reaction Mo(cyclo[C(CH2)CHCHCHCHCH])(PhMe)* → Mo(PhMe)* + cyclo[C(CH2)CHCHCHCHCH]* on Mo(110) by rev-vdW-DF2 (remark: this method missed its lab check; the saddle has no imaginary mode on a rigid slab; the barrier may be far too high, as the path may not begin at the reactant's lowest pose) -> reaction barrier measured from the adsorbed reactant 1.46 eV
reaction PhEt* → cyclo[C(CH2CH2)CHCHCHCHCH]* + H* on Ru(10-15), PhEt: ethylbenzene by r²SCAN+rVV10//rev-vdW-DF2 (remark: the same calculation in rev-vdW-DF2 missed its lab check) -> reaction barrier measured from the adsorbed reactant 0.40 eV, Ea,app (from the gas-phase reactant) -2.76 eV
SiH2Cl2* → SiHCl2* + H* on Si-terminated C54-TiSi2(111) with 8.8 Br/nm² preadsorbed, 1.36 nm² cell by r²SCAN+rVV10//rev-vdW-DF2 (remark: the same calculation in rev-vdW-DF2 missed its lab check on clean surfaces' barriers; the surface itself rearranges; the layer rearranges into a lower form than its reference; the layer has a lower arrangement that the search missed; counts from the reactant's rearranged layer; the top may be too high, as its layer is in a higher form than the reactant's; the search may have missed a lower arrangement of the layer; may include a further rebuilding of the surface; the layer is metastable) -> reaction barrier measured from the adsorbed reactant 2.09 eV
the reaction Ta((CH3)3CN)(N(CH3)2)2(NH)* → Ta((CH3)3CN)(N(CH3)2)2N* + H* on N-terminated ε-TaN(10-11) by RPBE//rev-vdW-DF2 -> reaction barrier measured from the adsorbed reactant 1.53 eV
hydrogen loss from adsorbed N2H4 (N2H4* → NH2NH* + H*) on the Ir(111) slab carrying 1.2 preadsorbed C5H4Me groups per nm², 1.61 nm² cell by RPBE//rev-vdW-DF2 -> reaction barrier measured from the adsorbed reactant 0.92 eV, ETS − E(separately adsorbed products) 0.79 eV
cyclo[C(CHCH3)CHCHCHCH]* + * → cyclo[C(CHCH2)CHCHCHCH]* + H* on IrAl(110) (Al/Ir-terminated) by optB88-vdW//rev-vdW-DF2 (remark: the same calculation in rev-vdW-DF2 missed its lab check) -> reaction barrier measured from the adsorbed reactant 0.71 eV, Ea,app (from the gas-phase reactant) -1.51 eV
surface reaction MoOCl(a) → MoCl(a) + O(a) on the Si termination of hexagonal MoSi2(10-11) by rev-vdW-DF2 (remark: this method missed its lab check) -> reaction barrier measured from the adsorbed reactant 0.37 eV
CH3CHO(ads) → CH3CO(ads) + H(ads) on Si-terminated CoSi2(111) by rev-vdW-DF2 (remark: this method missed its lab check) -> reaction barrier measured from the adsorbed reactant 0.66 eV, Ea,app (from the gas-phase reactant) -0.40 eV
CH3O(ads) → HCHO(ads) + H(ads) on Al-terminated Al3Ti(110) by RPBE//rev-vdW-DF2 -> reaction barrier measured from the adsorbed reactant 1.72 eV
dissociation of adsorbed CH3C(CH2)NCCHN into adsorbed CH3C(CH)NCCHN and H on the Al/Co-terminated CoAl(110) surface by RPBE//rev-vdW-DF2 -> reaction barrier measured from the adsorbed reactant 0.27 eV
reaction C6H6* → CHCHCHCHCHCH* on W(110) by optB88-vdW//rev-vdW-DF2 (remark: the same calculation in rev-vdW-DF2 missed its lab check) -> reaction barrier measured from the adsorbed reactant 1.00 eV, Ea,app (from the gas-phase reactant) -1.29 eV
the reaction SiH* → H* + Si* on Si-terminated NbSi2(10-12) by r²SCAN+rVV10//rev-vdW-DF2 (remark: the same calculation in rev-vdW-DF2 missed its lab check) -> reaction barrier measured from the adsorbed reactant 0.91 eV